Computed values

CaPtGa5 (P4/mmm), cadmium replacing gallium (12-fold site), substitution level 1/20 / optB86b-vdW (remark: doubtful: it includes the strain energy of another functional's geometry) / energy of substitution 0.13 eV
YB4 (P4/mbm), lutetium replacing yttrium, substitution level 1/8 / LDA (remark: doubtful: it includes the strain energy of another functional's geometry) / energy of substitution 0.41 eV
Y2AgCu4Ga3 (C222), tin replacing gallium (4-fold site), substitution level 1/9 / HSE06 (remark: doubtful: it includes the strain energy of another functional's geometry) / energy of substitution -0.20 eV
Au2GaTe3 (Cc), I substituting for Te (site 3 of 3), 1 in 18 / MACE-MPA-0 (machine-learned potential) / energy of substitution -0.25 eV
GeSi7 (Pmma), aluminum replacing silicon (site 4 of 5), substitution level 1/28 / PET-OMAD-S (machine-learned potential) / energy of substitution 0.60 eV
normal spinel MgAl2O4, nickel replacing magnesium, substitution level 1/8 / PBEsol (remark: doubtful: the run may have ended in a false, metastable or unconverged electronic or spin state) / energy of substitution 5.21 eV
LaRu2Ga2B (P4/mmm), tin replacing gallium, substitution level 1/8 / r²SCAN / energy of substitution 0.50 eV
Ni3CuAl4 (Pmmm), Zn substituting for Al (next to 8 Ni), 1 in 16 / r²SCAN / energy of substitution 0.80 eV
Ti2Sn2S5Se3 (Cm), phosphorus replacing sulfur (site 3 of 4), substitution level 1/10 / HSE06 (remark: doubtful: it includes the strain energy of another functional's geometry) / energy of substitution 2.25 eV
Ge (P43212), Pd substituting for Ge (site 1 of 2), 1 in 48 / HSE06 (remark: doubtful: it includes the strain energy of another functional's geometry) / energy of substitution 0.68 eV
La2TiRh4Si3 (C222), lead replacing silicon (4-fold site), substitution level 1/9 / r²SCAN / energy of substitution 1.44 eV
NbSn4S6Se4 (P3m1), tellurium replacing selenium (site 3 of 4), substitution level 1/12 / r2SCAN+D3(BJ) (remark: doubtful: the cells may differ in a second way, such as a distortion that only some of them made, so their differences needn't come from the stated change) / energy of substitution 0.80 eV